First-principles data

When a Cl atom (bonded to Ga of the surface) of reacted SiH2Cl2 (split into ClH2Si (on Ga and N) and Cl (on Ga)) on clean (10-10)-oriented GaN surface (adsorbed at an areal density of 1.01/nm²) is calculated with PBEsol ΔSCF on r2SCAN+rVV10 geometries (remark: its lab check passed, but had no case like this; other products may be lower), the Cl 2p3/2 binding energy (referenced to the vacuum level of the adsorbate-free surface, calibrated to one measured line) is 203.81 eV.

We ran HSE06 ΔSCF on r2SCAN+rVV10 geometries on a Cl atom (bonded to Cl, and to Zn of the surface) of intact adsorbed Cl2 on clean amorphous InGaZnO4 (adsorbed at an areal density of 0.86/nm²) (remark: its lab check passed, but had no case like this; one small patch, and a learned potential made the glass; partly dissociated, with a bond stretched by over 18%; at best metastable, as a reacted form is lower) and found that its Cl 2p3/2 binding energy (referenced to the vacuum level of the adsorbate-free surface, calibrated to one measured line) is 204.58 eV.

We ran PBEsol ΔSCF on r2SCAN+rVV10 geometries on a Cl atom (in Cl2P; bonded to P; accepting an H bond from O; one of 2 alike) of reacted PCl3 (split into Cl2P (on O) and HCl (with H from the slab, with no bond to the surface)) on hydroxylated α-Al2O3(0001) (15.3 bridging OH/nm²) (adsorbed at an areal density of 0.73/nm²) (remark: its lab check passed, but had no case like this; other products may be lower) and found that its Cl 2p3/2 binding energy (referenced to the vacuum level of the adsorbate-free surface, calibrated to one measured line) is 203.58 eV.

We ran RPBE ΔSCF on r2SCAN+rVV10 geometries on a Cl atom (bonded to 3 Rh of the surface) of reacted AlCl3 (split into AlCl2 (on Rh) and Cl (on Rh)) on adsorbate-free Rh (111) facet (adsorbed at an areal density of 1.01/nm²) (remark: its lab check passed, but had no case like this; other products may be lower) and found that its binding energy Eb of the chlorine 2p3/2 level with respect to the Fermi energy after calibration to one experimental line is 198.81 eV.

When a Cl atom (bonded to Si) of intact adsorbed SiHCl3 on clean (110)-oriented RuAl surface (adsorbed at an areal density of 1.00/nm²) is calculated with RPBE ΔSCF on r2SCAN+rVV10 geometries (remark: its lab check passed, but had no case like this; at best metastable, as a reacted form is lower; the hole is probably overscreened in this small cell; a charge-transfer final state, so the main line may lie higher), the binding energy Eb of the chlorine 2p3/2 level with respect to the Fermi energy after calibration to one experimental line is 200.69 eV.

We ran RPBE ΔSCF on r2SCAN+rVV10 geometries on a Cl atom (in Cl3OW; bonded to W, and to Ir of the surface; Cl-W 2.37 Å, Cl-surface Ir 2.45 Å) of reacted WOCl4 (split into Cl3OW (on Ir) and Cl (on Ir)) on bare Ir(111) (coverage 0.98 per nm²) (remark: its lab check passed, but had no case like this; other products may be lower) and found that its binding energy Eb of the chlorine 2p3/2 level with respect to the Fermi energy after calibration to one experimental line is 198.90 eV.

When a Cl atom (in Cl2Si; bonded to Si) of reacted Si2Cl6 (split into ClSi (on Ru), 3 × Cl (on Ru) and Cl2Si (on Ru)) on adsorbate-free Ru (0001) facet (adsorbed at an areal density of 0.99/nm²) is calculated with r2SCAN ΔSCF on r2SCAN+rVV10 geometries (remark: its lab check passed, but had no case like this; other products may be lower), the binding energy Eb of the chlorine 2p3/2 level with respect to the Fermi energy after calibration to one experimental line is 199.06 eV.

When a Cl atom (bonded to Si, and to Hf of the surface) of intact adsorbed SiCl4 on amorphous HfO2 with 6.7 OH groups/nm² (adsorbed at an areal density of 0.84/nm²) is calculated with r2SCAN ΔSCF on r2SCAN+rVV10 geometries (remark: its lab check passed, but had no case like this; one small patch, and a learned potential made the glass; at best metastable, as a reacted form is lower), the Cl 2p3/2 binding energy (referenced to the vacuum level of the adsorbate-free surface, calibrated to one measured line) is 203.11 eV.

We ran PBEsol ΔSCF on r2SCAN+rVV10 geometries on a Cl atom (in Cl3Hf; bonded to Hf) of the adsorbed product of the step O-H* + HfCl4 → O-HfCl3* + HCl on (0001) face of wurtzite-structure ZnO after hydroxylation, carrying 5.6 OH bridges per nm² (adsorbed at an areal density of 0.92/nm²) (remark: its lab check passed, but had no case like this; the slab has an unscreened polarization field; the slab's own field lowers the top's lines by roughly 0.2 eV against the substrate's; the product may have lower forms) and found that its Cl 2p3/2 binding energy (referenced to the vacuum level of the adsorbate-free surface, calibrated to one measured line) is 201.86 eV.

We ran r2SCAN ΔSCF on r2SCAN+rVV10 geometries on a Cl atom (in Cl3Hf; bonded to Hf; one of 2 alike) of the adsorbed product of the step O-H* + HfCl4 → O-HfCl3* + HCl on hydroxylated β-Ga2O3(010), with 5.8 terminal OH and 5.8 bridging OH per nm² (coverage 0.73 per nm²) (remark: its lab check passed, but had no case like this; the product may have lower forms) and found that its Cl 2p3/2 binding energy (referenced to the vacuum level of the adsorbate-free surface, calibrated to one measured line) is 203.76 eV.

We ran PBEsol ΔSCF on r2SCAN+rVV10 geometries on a Cl atom (bonded to Al) of intact adsorbed AlMe2Cl on α-cristobalite SiO2(101) with 4.9 F per nm² (coverage 0.61 per nm²) (remark: its lab check passed, but had no case like this) and found that its Cl 2p3/2 binding energy (referenced to the vacuum level of the adsorbate-free surface, calibrated to one measured line) is 204.56 eV.

When a Cl atom (bonded to Si, and to Ni of the surface; one of 2 alike) of intact adsorbed SiMeCl3 on bare, unpassivated NiSi(010) (space group No. 62, Pnma setting, b shortest) (adsorbed at an areal density of 0.89/nm²) is calculated with r2SCAN ΔSCF on r2SCAN+rVV10 geometries (remark: its lab check passed, but had no case like this; the thin slab distorts; the surface is metastable, as it has a lower form; at best metastable, as a reacted form is lower), the binding energy Eb of the chlorine 2p3/2 level with respect to the Fermi energy after calibration to one experimental line is 198.43 eV.

We ran PBEsol ΔSCF on r2SCAN+rVV10 geometries on a Cl atom (in Cl3MoO; bonded to Mo, and to 2 Cu of the surface) of the adsorbed product of the step MoOCl4 → MoOCl3* + Cl* on bare Cu(111) (coverage 1.14 per nm²) (remark: its lab check passed, but had no case like this; may be in another magnetic state; the product may have lower forms) and found that its binding energy Eb of the chlorine 2p3/2 level with respect to the Fermi energy after calibration to one experimental line is 198.53 eV.

When a Cl atom (bonded to Ti of the surface) of the adsorbed product of the step HfCl4 → HfCl3* + Cl* on bare, unpassivated (101) surface of the anatase polymorph of TiO2 (adsorbed at an areal density of 0.86/nm²) is calculated with HSE06 ΔSCF on r2SCAN+rVV10 geometries (remark: its lab check passed, but had no case like this; the product may have lower forms), the Cl 2p3/2 binding energy (referenced to the vacuum level of the adsorbate-free surface, calibrated to one measured line) is 203.19 eV.

We ran PBEsol ΔSCF on r2SCAN+rVV10 geometries on a Cl atom (bonded to In of the surface) of reacted HCl (split into Cl (on In) and H (on P)) on clean (110)-oriented InP surface (adsorbed at an areal density of 0.68/nm²) (remark: its lab check passed, but had no case like this; other products may be lower) and found that its Cl 2p3/2 binding energy (referenced to the vacuum level of the adsorbate-free surface, calibrated to one measured line) is 202.44 eV.

We ran r2SCAN ΔSCF on r2SCAN+rVV10 geometries on a Cl atom (in Cl4Mo; bonded to Mo; one of 2 alike) of the adsorbed product of the step MoCl5 → MoCl4* + Cl* on bare Al(111) (coverage 0.91 per nm²) (remark: its lab check passed, but had no case like this; the product may have lower forms) and found that its binding energy Eb of the chlorine 2p3/2 level with respect to the Fermi energy after calibration to one experimental line is 198.04 eV.

We ran HSE06 ΔSCF on r2SCAN+rVV10 geometries on a Cl atom (bonded to Al; accepting an H bond from O) of intact adsorbed AlMe2Cl on Si(100)(2×1) with 0.5 ML OH and 0.5 ML H paired on each dimer, with OH confined to one side of the row (adsorbed at an areal density of 0.85/nm²) (remark: its lab check passed, but had no case like this) and found that its Cl 2p3/2 binding energy (referenced to the vacuum level of the adsorbate-free surface, calibrated to one measured line) is 203.14 eV.

We ran r2SCAN ΔSCF on r2SCAN+rVV10 geometries on a Cl atom (bonded to Si of the surface) of reacted AlMe2Cl (split into CH3Al (on N), CH3 (on Si) and Cl (on Si)) on clean (10-10) surface of β-Si3N4 (adsorbed at an areal density of 0.76/nm²) (remark: its lab check passed, but had no case like this; other products may be lower) and found that its Cl 2p3/2 binding energy (referenced to the vacuum level of the adsorbate-free surface, calibrated to one measured line) is 205.66 eV.

We ran r2SCAN ΔSCF on r2SCAN+rVV10 geometries on a Cl atom (bonded to Hf, and to Mg of the surface; one of 4 alike) of intact adsorbed HfCl4 on clean (100)-oriented MgO surface (adsorbed at an areal density of 0.71/nm²) (remark: its lab check passed, but had no case like this; a bond of the surface opens) and found that its Cl 2p3/2 binding energy (referenced to the vacuum level of the adsorbate-free surface, calibrated to one measured line) is 203.54 eV.

We ran r2SCAN ΔSCF on r2SCAN+rVV10 geometries on a Cl atom (in Cl3Hf; bonded to Hf) of the adsorbed product of the step O-H* + HfCl4 → O-HfCl3* + HCl on hydroxylated hexagonal La2O3(0001), with 10.0 OH per nm² (coverage 0.83 per nm²) (remark: its lab check passed, but had no case like this; one of several forms of this termination; the surface is metastable, as it has a lower form; the product may have lower forms; a little less sure, as it converged slowly) and found that its Cl 2p3/2 binding energy (referenced to the vacuum level of the adsorbate-free surface, calibrated to one measured line) is 201.98 eV.

When a Cl atom (in Cl4Ta; bonded to Ta) of reacted TaCl5 (split into Cl4Ta (on Si and Ti) and Cl (on Ti)) on bare, unpassivated (001) surface of the C54 polymorph of TiSi2 (adsorbed at an areal density of 0.64/nm²) is calculated with RPBE ΔSCF on r2SCAN+rVV10 geometries (remark: its lab check passed, but had no case like this; the thin slab distorts; the surface is metastable, as it has a lower form; other products may be lower), the binding energy Eb of the chlorine 2p3/2 level with respect to the Fermi energy after calibration to one experimental line is 198.79 eV.

When a Cl atom (bonded to Ga of the surface) of reacted SiCl4 (split into Cl3Si (on As) and Cl (on Ga)) on clean (110)-oriented GaAs surface (adsorbed at an areal density of 0.74/nm²) is calculated with PBEsol ΔSCF on r2SCAN+rVV10 geometries (remark: its lab check passed, but had no case like this; other products may be lower), the Cl 2p3/2 binding energy (referenced to the vacuum level of the adsorbate-free surface, calibrated to one measured line) is 202.90 eV.

We ran PBEsol ΔSCF on r2SCAN+rVV10 geometries on a Cl atom (in BCl2; bonded to B, and to Mo of the surface) of reacted BCl3 (split into BCl2 (on Mo and O) and Cl (on Mo)) on Mo(110) with half a monolayer of O adsorbed at three-fold hollows in a (2×1) pattern (adsorbed at an areal density of 0.89/nm²) (remark: its lab check passed, but had no case like this; other products may be lower) and found that its binding energy Eb of the chlorine 2p3/2 level with respect to the Fermi energy after calibration to one experimental line is 200.17 eV.

We ran LAK ΔSCF on r2SCAN geometries on an added Cl atom (bonded to 4 Ti at 2.40 to 2.55 Å and 1 Hf at 2.90 Å; in the electrode's outer plane) at Cl on N's site (in the electrode's outer plane) in a stack of amorphous HfO2 between TiN(001) electrodes with 5.2 more O per nm² (remark: atoms' shifts narrowly missed their lab check; one small model of the interface; the stack has a lower, rebuilt form; includes a wider rearrangement of the stack; atoms move off their sites; the oxide's binding energies are probably too high) and found that its binding energy of the chlorine 2p3/2 core level from the Fermi energy, calibrated using one experimental line is 200.26 eV.